aqueous-phase oxidation of Ga(OH)2(H2O)-PH2 (a model cluster for GaP) with Cl2 at the Ga-P bond, 3 additional explicit water molecules, 1 M etchant, stepwise oxidation / LC-ωPBE-D3(BJ)/SMD//B3LYP-D4 (remark: this method missed its lab check; includes the metal's uptake of water; the metal may hold too few waters) / ΔG(separated reactants → reactant complex) at 25 °C: 4.4 kJ/mol / Gibbs energy of the first intermediate relative to the separated reactants (with the bond whole and no new group other than water on the metal after the oxidant has split, 25 °C): -223.6 kJ/mol / Gibbs energy of the second intermediate relative to the separated reactants (with the bond whole and no new group other than water on the metal after the oxidant has split, 25 °C): -242.6 kJ/mol / Gibbs energy of the third intermediate relative to the separated reactants (with the bond whole and a new group other than water on the metal after the oxidant has split, 25 °C): -250.3 kJ/mol / ΔG(TS4) vs. separated reactants (Ga–P cleavage, 25 °C): -239.6 kJ/mol / G(product complex) − G(separated reactants) at 25 °C: -364.1 kJ/mol
InGaZnO4 [P2/m, monoclinic], indium vacancy, Ga and Zn ordered in rows, charge 0, spin 1/2, on the In site with 6 O at a mean 2.19 Å, about C1 symmetry, nucleus: In with 6 O at 2.08 to 2.39 Å, 3.13 Å from the atom with the most spin / hybrid DFT (HSE06) (remark: the state is in doubt) / C_Q(¹¹⁵In): 209 MHz / asymmetry parameter of the electric-field-gradient (EFG) tensor: 0.45 / Voronoi spin population of the atom: -0.001 electrons / PAW-sphere s spin population of the atom: -0.001 electrons / site-projected net spin of p character (PAW sphere): -0.001 electrons
isolated neutral Cu–As atom pair, lowest electronic state found, relative to the separated-atom limit / scalar-relativistic r²SCAN (remark: not checked against measurements) / pair interaction energy at an interatomic distance of 0.6 Å: 833.4 eV / pair interaction energy at an interatomic distance of 0.7 Å: 481.3 eV / pair interaction energy at an interatomic distance of 0.8 Å: 285.6 eV / pair interaction energy at an interatomic distance of 0.9 Å: 166.6 eV / pair interaction energy at an interatomic distance of 1 Å: 97.89 eV / pair interaction energy at an interatomic distance of 1.1 Å: 58.91 eV
wurtzite-type AlN with calcium substituted on 8.33% and tantalum on 4.17% of the cation sites, 0 GPa, Al42Ca4Ta2N48 quasirandom supercell, single configuration / DFT (LDA) / ε_⊥^S (static, E ⊥ c): 8.88 / κ_33 (static, fixed strain): 10.73